With hybrid DFT (HSE06), we obtain for C_{O} in HfO2 (hafnia) (No. 29) (charge +1, spin 1/2, on the O site with 4 Hf at a mean 2.18 Å, about C1 symmetry, nucleus: O with 4 Hf at 2.14 to 2.22 Å, 2.78 Å from the atom with the most spin) (remark: the electron may be partly the host's own) a p-orbital spin population in the atom's PAW sphere of 0.012 electrons. With hybrid DFT (HSE06), we obtain for Hf_{Si}–V_{O} in quartz (silicon dioxide) (No. 154) (charge +1, spin 1/2, about C1 symmetry, nucleus: O with 2 Si at 1.58 to 1.64 Å, 1.58 Å from the atom with the most spin) (remark: this charge is never the stable one) a p-orbital spin population in the atom's PAW sphere of 0.054 electrons. With hybrid DFT (HSE06), we obtain for B_{Si}–V_{O} in sinoite (disilicon dinitride oxide) (charge 0, spin 1/2, about C1 symmetry, nucleus: N with 3 Si at 1.72 to 1.74 Å, 1.74 Å from the atom with the most spin) a p-orbital spin population in the atom's PAW sphere of 0.054 electrons. With hybrid DFT (HSE06), we obtain for Al_{Si}–V_{N} in β-silicon nitride (No. 176) (charge +1, spin 1/2, on the N site with 3 Si at a mean 1.73 Å, about Cs symmetry, nucleus: N with 3 Si at 1.69 to 1.76 Å, 1.69 Å from the atom with the most spin) (remark: this charge is never the stable one) a p-orbital spin population in the atom's PAW sphere of 0.040 electrons. Calculations on La_{Al} in α-aluminum oxide (No. 167) (charge +1, spin 1/2, about C1 symmetry, nucleus: O with 3 Al at 1.86 to 1.95 Å, 1 O at 2.08 Å and 1 La at 2.22 Å, 2.08 Å from the atom with the most spin) with hybrid DFT (HSE06) yield a p-orbital spin population in the atom's PAW sphere of 0.334 electrons.